DFT results

With optB88-vdW//rev-vdW-DF2, we obtain for the (211) facet of titanium trialuminide (Al$_3$Ti) [I4/mmm] (outer planes as cut: Al/Ti/Al/Al at depths of 0.0/0.4/0.8/1.3 Å, axes: 3.8 × 3.8 × 8.6 Å) (remark: not checked against measurements) a work function of 4.07 eV. Calculations on the dissociative (e,2e) reaction of gas-phase SiHFBr leading to neutral SiFBr and the H⁺ ion with PBE0-D3(BJ)//ωB97X-D3(BJ) (remark: not checked against measurements) yield a thermochemical threshold energy at 0 K of 15.60 eV. Calculations on monoclinic HfO$_2$, space group P21/c, doped with calcium (3.12% of cation sites) and containing 1.56% compensating oxygen vacancies (on a (001) polar-phase template at +3% epitaxial strain, in its own energetically favored orientation, one Hf$_{31}$CaO$_{63}$ quasirandom configuration) with r2SCAN+rVV10 (remark: not checked against measurements) yield a theoretical band gap (counting any defect levels) of 4.30 eV. Calculations on the gas-phase reaction BMe3(AsH3) → BMe3 + AsH3 with PBE0-D3(BJ) (remark: a ligand is only loosely held) yield a B-As distance to the leaving ligand in the reactant of 3.572 Å, a total Wiberg-Mayer bond order to the leaving ligand of 0.02, a Bader charge on the leaving ligand in the reactant of 0.01 e and an electronic dissociation energy to unrelaxed fragments of 10 kJ/mol. With HSE06, we obtain for Hf$_{0.5}$Zr$_{0.5}$O$_2$:(In,Ta) in the polar Pca2₁ phase, on 12.5% and 12.5% of cation sites respectively (0 GPa, Hf$_{12}$Zr$_{12}$In$_4$Ta$_4$O$_{64}$ quasirandom supercell, single configuration, single domain, 1-axis on the long axis, 3-axis on the polarization vector as defined from cubic fluorite) (remark: not checked against measurements) an elastic constant C44 of 89 GPa, an elastic constant C55 of 73 GPa and an elastic constant C66 of 116 GPa. Calculations on MgO(111) pre-hydroxylated to 13.1 bridging OH per nm², with 6.6 HF per nm² subsequently adsorbed (0.92 nm² slab cell) with HSE06//r2SCAN+rVV10 (remark: a rebuilt layer, which a real surface needn't reach) yield a highest occupied level of the slab's upper half (relative to vacuum) of -6.73 eV and a lowest unoccupied level of the slab's upper half (relative to vacuum) of -1.01 eV. With HISS, we obtain for an O vacancy with 2 H added, near the interface between amorphous SiO$_2$ and the amorphous InGaZnO$_4$ beneath it (model 2) (depth in a-InGaZnO$_4$ = 2.3 Å, relative to interface 1) (remark: one site in one model; a metastable level in HSE06; the glass itself may hold the carrier; the same calculation in HSE06 missed its lab check) a transition level above valence band of amorphous InGaZnO4 (+1/0) of 2.67 eV. With ωB97M-V//r2SCAN+rVV10, we obtain for MeSH adsorbed on α-cristobalite SiO2(101) with 2.4 OSiMe3 and 2.4 OH per nm² (coverage 0.61 per nm², intact) (remark: not checked against measurements; distant slab atoms move, so it may depend on the cell's size; one of several forms of this termination) an adsorption energy (negative if bound) of -0.53 eV. Calculations on [Ce(C$_2$O$_4$)(OH)(H$_2$O)$_4$] (solvent: water) (capped trigonal prismatic, doublet, ligand bound by 2 carboxyl O; ligand, in any protonation state: oxalate) with ωB97M-V/SMD//B3LYP-D4 with 12 explicit outer waters yield a total intrinsic atomic orbital charge on the outer waters of 0.03 e. With PBEsol, we obtain for wurtzite GaN with In on 16.7% of the cation sites ((0001) film at +1% biaxial strain, one quasi-random Ga40In8N48 cell) (remark: the same calculation in r2SCAN+rVV10 missed its lab check) an optical permittivity perpendicular to c of 6.41 and an optical permittivity along c of 6.54. With r2SCAN-D4//ωB97X-D3(BJ), we obtain for the gas-phase ion-pair formation e⁻ + Rh(CO)(NH3) → Rh(CO)⁻ + NH3⁺ + e⁻ (remark: not checked against measurements) a thermochemical threshold energy at 0 K of 9.95 eV. Calculations on an In atom (bonded to 5 O at 2.07 to 2.27 Å) in a-In–Ga–Zn–O with cation ratio In:Ga:Zn = 2:1:2 (sample 1, generated by quenching, no defect introduced) with r2SCAN with semicore states (remark: such values missed their lab check, which had only other elements; a learned potential made the glass) yield a quadrupole coupling C_Q of ¹¹⁵In of 234 MHz. With r2SCAN-D4//ωB97X-D3(BJ), we obtain for gaseous ZrCl(OH)2 (name: chlorodihydroxozirconium) (remark: not checked against measurements) a vertical ionization energy of 7.07 eV, an adiabatic ionization energy of 6.84 eV, a vertical electron affinity of 0.32 eV, an adiabatic electron affinity of 0.50 eV and an anion vertical detachment energy of 0.92 eV. Calculations on the aq. reaction producing SiCl(OH)$_2$(SiH$_3$) + SiH$_4$ from HCl + Si(OH)$_2$(SiH$_3$)$_2$ (purely implicit solvation in pure water, undissociated molecules at 1 M) with LC-ωPBE-D3(BJ)/SMD//B3LYP-D4 (remark: checked against only a few measurements) yield a Gibbs energy of reaction at 25 °C of -111.2 kJ/mol. Calculations on the reaction RhCp(CO)2* → Rh(cyclo[CCHCHCHCH])(CO)2* + H* on Rh(111) precovered with 5.1 H per nm² (slab cell with a surface area of 1.57 nm²) with r2SCAN+rVV10//rev-vdW-DF2 (remark: the same calculation in rev-vdW-DF2 missed its lab check on clean surfaces' barriers; the slab's lower magnetic state isn't used) yield an activation barrier from the adsorbed reactant of 0.52 eV, an energy of the transition state relative to the gas-phase reactant of -3.10 eV and an energy of the transition state less that on the clean surface, both relative to the gas of 0.10 eV. With ωB97M-V//ωB97X-D3(BJ), we obtain for the dissociative attachment process e + N$_2$H$_4$ → NH$_2$ + NH$_2$⁻ in the gas phase (parent molecule: hydrazine) (remark: not checked against measurements) a thermochemical threshold energy at 0 K of 2.11 eV. With RPBE + Boltzmann transport, we obtain for hcp Ru [P63/mmc] a phonon-limited resistivity at 295 K (along a) of 7.65 μΩ cm, a phonon-limited resistivity at 295 K (along c) of 5.90 μΩ cm and a phonon-limited resistivity at 295 K (averaged over directions) of 6.96 μΩ cm. Calculations on FeB-type HfSi [Pnma] with r²SCAN (remark: not checked against measurements) yield a share of the projected density of states at the Fermi level (Hf s orbitals) of 1 %, a share of the projected density of states at the Fermi level (Hf p orbitals) of 2 %, a share of the projected density of states at the Fermi level (Hf d orbitals) of 77 %, a share of the projected density of states at the Fermi level (Si s orbitals) of 1 %, a share of the projected density of states at the Fermi level (Si p orbitals) of 15 % and a share of the projected density of states at the Fermi level (Si d orbitals) of 3 %. Calculations on one Fe atom on a perfect, vacancy-free 1H-MoSe$_2$ ML sheet (freestanding) with HSE06+rVV10 on r2SCAN+rVV10 geometries (remark: the same calculation in r2SCAN+rVV10 missed its lab check) yield a binding energy (at its deepest site, against the free atom, positive if bound) of 0.73 eV and an energy relative to the free atom (at the transition state for passing through) of 0.12 eV. Calculations on O adatom layer on the (111) face of nickel (slab cell with a surface area of 0.85 nm²) with harmonic free energies on rev-vdW-DF2 (remark: not checked against measurements; rough, and ignores reactions; a lower bound, as no denser layer was counted) yield an equilibrium coverage (200 °C, under 10 Pa of O2) of 11.8 per nm² and an equilibrium coverage (300 °C, under 10 Pa of O2) of 11.8 per nm². Calculations on the surface reaction SiCl$_3$CH$_3$* → SiCl$_2$CH$_3$* + Cl* on the Si-terminated PtSi(011) surface (axes b < a < c) with rev-vdW-DF2 (remark: not checked against measurements) yield a reaction energy (each species adsorbed separately) of -1.38 eV. Calculations on the aqueous cleavage of the B-N bond of B(NH2)(OH)-NHB(NH2)2 (a cluster model of boron nitride) by F⁻ (3 further explicit waters, etchant at 1 mol/L, associative path) with r2SCAN-D4/SMD//B3LYP-D4 (remark: this method missed its lab check) yield a Gibbs energy of the reactant complex relative to the separated reactants (25 °C) of 25.3 kJ/mol, a Gibbs energy of the first transition state relative to the separated reactants (B-F forms, 25 °C) of 75.3 kJ/mol, a Gibbs energy of the first intermediate relative to the separated reactants (adduct, 25 °C) of 63.3 kJ/mol, a Gibbs energy of the second transition state relative to the separated reactants (H transfer, 25 °C) of 74.6 kJ/mol, a Gibbs energy of the second intermediate relative to the separated reactants (adduct, 25 °C) of 75.5 kJ/mol and a Gibbs energy of the third transition state relative to the separated reactants (B-N breaks, 25 °C) of 82.9 kJ/mol. Calculations on Sb on In's site in InAl7N8 [Cm] (an ordered alloy) with r²SCAN yield a unpaired electrons (charge +2) of 0.0, a unpaired electrons (charge +1) of 1, a unpaired electrons (charge 0) of 0.0 and a local moment on the Sb atom (charge +1, in its PAW sphere) of 0.14 μB. With r2SCAN-D4//ωB97X-D3(BJ), we obtain for the reaction ZnH(g) → Zn(g) + H(g) (remark: not checked against measurements) a bond dissociation energy at 0 K of 1.09 eV.